an adlayer of atomic N on Si-terminated C49-TiSi2(021) (axes a < c < b), 1.36 nm² cell; rev-vdW-DF2 (remark: not checked against measurements; the surface itself rearranges; lies above a mixture of thinner and denser layers in rev-vdW-DF2); mean formation energy per adsorbate (7.4 per nm², against N2(g)) -1.04 eV; mean formation energy per adsorbate (11.1 per nm², against N2(g)) -0.95 eV
NH$_{2}$ on Mo(110), A = 1.12 nm²; r²SCAN+rVV10//rev-vdW-DF2; mean formation energy per adsorbate (0.9 per nm², against NH3(g) and H2(g)) -1.30 eV; mean formation energy per adsorbate (3.6 per nm², against NH3(g) and H2(g)) -1.30 eV; mean formation energy per adsorbate (5.3 per nm², against NH3(g) and H2(g)) -1.30 eV; mean formation energy per adsorbate (7.1 per nm², against NH3(g) and H2(g)) -1.30 eV; mean formation energy per adsorbate (8.0 per nm², against NH3(g) and H2(g)) -1.20 eV; mean formation energy per adsorbate (8.9 per nm², against NH3(g) and H2(g)) -1.13 eV
adlayer of MoCp on Mo/Si-terminated tetragonal MoSi2(110), A = 1.61 nm²; rev-vdW-DF2 (remark: not checked against measurements); mean formation energy per adsorbate (0.6 per nm², against Mo(s), CH4(g) and H2(g)) 5.02 eV; mean formation energy per adsorbate (1.9 per nm², against Mo(s), CH4(g) and H2(g)) 4.65 eV; mean formation energy per adsorbate (2.5 per nm², against Mo(s), CH4(g) and H2(g)) 4.81 eV; mean formation energy per adsorbate (3.7 per nm², against Mo(s), CH4(g) and H2(g)) 4.96 eV; mean formation energy per adsorbate (4.3 per nm², against Mo(s), CH4(g) and H2(g)) 5.07 eV